Computed values

PBEsol predicts that In2GaAl3P6 (space group P-4m2) (-2% biaxial strain in the (110) plane) has an orientationally averaged effective hole mass (harmonic average) of 0.259 m_0, an E(ε) − E(0) of 6.494 meV atom⁻¹ and a mean in-plane stress (negative in compression) of -2.424 GPa.

PBE predicts that TiHfSr2O6 (space group I4/m) (remark: doubtful) has an orientationally averaged effective hole mass (harmonic average) of 2.018 m_0.